Calculated properties

TiAl$_2$ in No. 141, Mg replacing Al (Mg$_\text{Al}$) (next to 8 Al and 4 Ti), 1 in 16; r²SCAN+SOC (remark: doubtful: it includes the strain energy of another functional's geometry); substitution energy 0.9 eV
Ta$_3$Ru$_4$Al in No. 123, Zn replacing Al (Zn$_\text{Al}$), 1 in 4; MACE-MPA-0 (machine-learned potential); substitution energy 1.0 eV
ScAgSe2 in P212121, (100) surface, 4.0 Å film; r²SCAN+D3(BJ) (remark: doubtful: it includes the strain energy of another functional's geometry); surface energy 0.4 J/m2
Ti$_6$Fe$_4$AlIn in No. 139; SevenNet-0 (machine-learned potential); volume 15 Å³/atom
Fe$_2$Pt$_5$Ni$_7$ in No. 123, Zn replacing Ni (Zn$_\text{Ni}$) (site 3 of 4), 14.3% Zn; TM; density of states within about 0.4 eV of the Fermi level 0.986 states/eV per atom; spin polarisation near the Fermi level -44.95 %; net spin moment of the cell 11.1 μB; largest spin moment on one atom 2.863 μB
ZrAg$_2$In in No. 99, (110) surface, 4.5 Å film; r²SCAN; calculated band gap 0.0 eV
ScIrSn in No. 129; r²SCAN; lattice constant a 4.255 Å; lattice constant c 6.662 Å
Mg3Cd3S5Se in Pm, neutral Cd-on-Mg antisite (site 2 of 3), 24-atom cell; r²SCAN; mean outward shift of the defect site's first shell of neighbours 0.075 Å; largest shift of a host atom 0.092 Å
wurtzite AlN in No. 186, Au replacing Al (Au$_\text{Al}$), 1 in 36; r²SCAN+rVV10 (remark: doubtful: it includes the strain energy of another functional's geometry); substitution energy 8.7 eV
chalcopyrite CuInS2 in I-42d; B3LYP; calculated widest gap near the Fermi level 1.475 eV; calculated gap between filled and empty levels 1.475 eV [lab value: band gap = 1.5 eV (chalcopyrite, 298 K)]
Cd$_2$SnGeAs$_4$ in No. 121, neutral interstitial Cu atom (Cu$_\text{i}$), 32-atom cell; r²SCAN; largest shift of a host atom 0.102 Å
Mg$_5$Rh$_4$Ga$_2$ in No. 2; GGA-PBEsol; lowest optical phonon at the zone centre (negative if imaginary) -55.80 cm⁻¹
RbTlS in No. 156, (11$\bar{2}$0) surface, 4.3 Å film; GGA-PBEsol; electron affinity 1.8 eV
Ag2HgSnS2Te2 in C2, In substituting for Hg, 1 in 4; OFR2 (remark: doubtful: it includes the strain energy of another functional's geometry); substitution energy -0.4 eV
Ta$_3$MnRu$_2$ in No. 123, (110) surface, 6.4 Å film; HSE (remark: doubtful: it includes the strain energy of another functional's geometry); surface energy 2.8 J/m2
Mo2VSnS8 in P3m1; DFT-LDA; density of states within about 0.4 eV of the Fermi level 0.244 states/eV per atom; spin polarisation near the Fermi level -10.09 %; largest spin moment on one atom 0.550 μB